DFT results

When Mg₂OsH₄ in Cmcm is calculated with r²SCAN, the average net Bader charge per Mg atom is 1.65 e, the average net Bader charge per Os atom is -1.18 e and the average net Bader charge per H atom is -0.53 e.
When Mg₂Pt₉Cu in P4/mmm is calculated with r²SCAN, the average net Bader charge per Mg atom is 1.66 e, the average net Bader charge per Pt atom is -0.43 e and the average net Bader charge per Cu atom is 0.51 e.
We ran r²SCAN on ordered Sr₀.₇₅Ca₀.₂₅Si₂ in R32 and found that its average net Bader charge per Sr atom is 1.37 e, its average net Bader charge per Ca atom is 1.41 e and its average net Bader charge per Si atom is -0.69 e.
We ran r²SCAN on BaPd₂In₂ in P4/nmm and found that its average net Bader charge per Ba atom is 1.29 e, its average net Bader charge per Pd atom is -0.89 e and its average net Bader charge per In atom is 0.25 e.
When Fe₂Ni₉Zn in P4/mmm is calculated with r²SCAN, the average net Bader charge per Fe atom is 0.52 e, the average net Bader charge per Ni atom is -0.15 e and the average net Bader charge per Zn atom is 0.31 e.
When Zr2Pd3Ga4 in Cmce is calculated with r²SCAN, the average net Bader charge per Zr atom is 1.47 e, the average net Bader charge per Pd atom is -0.93 e and the average net Bader charge per Ga atom is -0.04 e.
We ran r²SCAN on Zr2CoP in Amm2 and found that its average net Bader charge per Zr atom is 1.45 e, its average net Bader charge per Co atom is -1.16 e and its average net Bader charge per P atom is -1.73 e.
We ran r²SCAN on SrRhGa₁₁ in C2/m and found that its average net Bader charge per Sr atom is 1.37 e, its average net Bader charge per Rh atom is -0.86 e and its average net Bader charge per Ga atom is -0.05 e.
When AgGa₈Al₆ in P-3 is calculated with r²SCAN, the average net Bader charge per Ag atom is -1.37 e, the average net Bader charge per Ga atom is -0.64 e and the average net Bader charge per Al atom is 1.08 e.
We ran r²SCAN on beta-BeO and found that its average net Bader charge per Be atom is 1.76 e and its average net Bader charge per O atom is -1.76 e.
We ran r2SCAN+rVV10 on CsNaTiS₃ in C2/c and found that its average net Bader charge per Cs atom is 0.81 e, its average net Bader charge per Na atom is 0.86 e, its average net Bader charge per Ti atom is 1.85 e and its average net Bader charge per S atom is -1.17 e.
When Hg3TeSe2 in Cc is calculated with r2SCAN+rVV10, the average net Bader charge per Hg atom is 0.34 e, the average net Bader charge per Te atom is -0.15 e and the average net Bader charge per Se atom is -0.43 e.
When La₇NiRh₄ in Cm is calculated with r²SCAN, the average net Bader charge per La atom is 1.19 e, the average net Bader charge per Ni atom is -1.43 e and the average net Bader charge per Rh atom is -1.72 e.
We ran r²SCAN on V2Pd4Cu3 in C2/m and found that its average net Bader charge per V atom is 1.20 e, its average net Bader charge per Pd atom is -0.57 e and its average net Bader charge per Cu atom is -0.04 e.
We ran r²SCAN on Sc3Ti4 in P63/m and found that its average net Bader charge per Sc atom is 0.85 e and its average net Bader charge per Ti atom is -0.64 e.
When BiAlRhO₆ in P-31c is calculated with r²SCAN, the average net Bader charge per Bi atom is 2.50 e, the average net Bader charge per Al atom is 2.59 e, the average net Bader charge per Rh atom is 1.73 e and the average net Bader charge per O atom is -1.14 e.